Calculated properties

Task: estimate the DFT-r2SCAN result for an O atom (bonded to 1 In and 3 Zn; 3.18 Å from the defect) at interstitial H (charge -1; as a hydroxyl; nearest metals Zn at 2.4 Å, Zn at 2.4 Å, Zn at 2.5 Å, In at 2.5 Å and In at 3.1 Å) in amorphous indium zinc oxide with an atomic In:Zn ratio of 5:1 (remark: such values missed their lab check; a learned potential made the glass; metals trap two of the electrons, and in HSE06 such forms are almost never as stable as charge +1; includes a lasting rearrangement of the glass).
Answer: ¹⁷O quadrupolar coupling constant C_Q -1.66 MHz and EFG tensor asymmetry 0.48

Q: What does DFT-PBEsol give for a 4-atom Bi cluster on bare β-Si3N4(0001) (unreacted with the surface) (remark: the same calculation in r2SCAN+rVV10 missed its lab check; the surface is metastable, as it has a lower form)?
A: The energy of the heaped or upright form relative to the flat-lying form is -0.60 eV.

Task: estimate the rev-vdW-DF2 result for Si2H6* + F* → SiH3SiH2* + HF* on Ir(211) predosed to 12.8 F per nm² (1.09 nm² cell) (remark: this method missed its lab check on clean surfaces' barriers; the layer rearranges into a higher form than its reference, and a lower one may exist; an adsorbed state may be short-lived; an adsorbate has partly split; an earlier saddle may be higher; the top lies below the separated reactants or products).
Answer: reverse activation barrier from the separately adsorbed products 1.35 eV

Q: What does LAK with a full core hole on r2SCAN geometries give for an O atom (neighbours Zn at 1.93 Å (which has 4 O), Zn at 2.01 Å (4 O), Zn at 2.03 Å (4 O), Zn at 2.27 Å (4 O)) in amorphous gallium zinc oxide with an atomic Ga:Zn ratio of 1:2 (defect-free, quenched sample 1, 1 eV broadening, energy scale calibrated to ZnO's measured peak) (remark: such values missed their lab check; a learned potential made the glass)?
A: The E_onset (O K-edge, σ = 0.25 Mb) is 531.58 eV, the centre of gravity of the oxygen K-edge X-ray absorption spectrum over 528–548 eV is 538.09 eV, the E_peak (O K-edge XAS, peak 1 of 2) is 533.8 eV and the energy of the 2nd of 2 maxima in the oxygen K-edge X-ray absorption spectrum is 537.0 eV.

Task: estimate the LAK with a full core hole on r2SCAN geometries result for an O atom (of a hydroxyl; neighbours Ga at 1.89 Å (which has 4 O), Ga at 1.90 Å (4 O); H at 0.991 Å; 0.99 Å from the defect) at interstitial H (charge +1; as a hydroxyl; nearest metals Ga at 2.4 Å, Ga at 2.5 Å, Ga at 2.7 Å, Ga at 3.1 Å and Ga at 3.4 Å) in amorphous gallium zinc oxide with an atomic Ga:Zn ratio of 5:1 (1 eV broadening, energy scale calibrated to ZnO's measured peak) (remark: such values missed their lab check; a learned potential made the glass; includes a lasting rearrangement of the glass).
Answer: E_onset (O K-edge, σ = 0.25 Mb) 534.43 eV, centre of gravity of the oxygen K-edge X-ray absorption spectrum over 528–548 eV 539.65 eV, E_peak (O K-edge XAS, peak 1 of 3) 536.2 eV, energy of the 2nd of 3 maxima in the oxygen K-edge X-ray absorption spectrum 537.8 eV and O K-edge XANES peak position (peak 3 of 3) 543.8 eV

Q: What does DFT-r2SCAN give for the Ar–vacancy complex in elemental tantalum (Im-3m) (Ar next to 9 Ta)?
A: The smallest ħω of the three localized Ar modes in a rigid host lattice is 19 meV, the intermediate ħω of the three localized Ar modes in a rigid host lattice is 19 meV and the highest vibrational mode energy ħω of Ar (host atoms fixed) is 20 meV.

Q: What does r2SCAN+rVV10 give for the band of the O-H stretch of weakly hydrogen-bonded OH bonded to Si (the lower in wavenumber of 2 such; one mode per cell) at the reacting site after the step O-Hf(C5H5)(OH)2* + H2O → O-Hf(OH)3* + CpH (earlier: HfCp(NMe2)3 binds at O-H and loses NMe2 as HNMe2, then H2O replaces the grafted group's NMe2 with OH, releasing HNMe2 (twice)) on hydroxylated (101) face of α-cristobalite SiO2 with 4.9 OH nm⁻² present as single silanols (1.6 nm² cell) (remark: not checked against measurements; the product may have lower forms)?
A: The IR intensity per cell with the field normal to the surface is 2.6 km/mol.

Task: estimate the G0W0@ωB97X-D3(BJ)//ωB97X-D3(BJ) result for gaseous SiMe3(acac) (name: (acetylacetonato)trimethylsilane).
Answer: ionisation energy of occupied level 13, counted from the highest, degenerate levels grouped 14.7 eV, ionisation energy of occupied level 14, counted from the highest, degenerate levels grouped 14.7 eV, ionisation energy of occupied level 15, counted from the highest, degenerate levels grouped 14.7 eV, ionisation energy of occupied level 16, counted from the highest, degenerate levels grouped 15.0 eV, ionisation energy of occupied level 17, counted from the highest, degenerate levels grouped 15.3 eV and ionisation energy of occupied level 18, counted from the highest, degenerate levels grouped 15.3 eV